compound	space group	case	functional	remark	defect formation energy at the valence band maximum (q = 0) [eV]
ordered In0.25Al0.75N	#8	Al_In, host decomposition products as atomic reservoirs	r2SCAN with HSE06 band edges	Its formation energy is below zero at every Fermi level, so either the crystal takes up this defect in bulk, or a competing phase that would limit it isn't listed	-0.70